Calculated properties

Within transition-state theory on optB88-vdW//r²SCAN+rVV10, the reaction O-H* + SiH(NMe2)3 → O-SiH(NMe2)2* + HNMe2 (SiH(NMe2)3 = tris(dimethylamino)silane) on amorphous SiO2 surface bearing 4.1 OH groups per nm² (1.45 nm² cell, gas at 10 Pa) (remark: r2SCAN+rVV10 missed its lab check on sticking probabilities; one patch of a glass that a learned potential made; the slab has a lower form) is found to have a Arrhenius activation energy of the reaction from the adsorbed state (250 °C) of 0.74 eV, a log10 of the rate constant of the reaction from the adsorbed state in s⁻¹ (250 °C) of 5.2, a log10 of the reverse rate constant in s⁻¹ (250 °C) of 3.3 and a log10 of the reaction probability per collision (250 °C) of -1.2.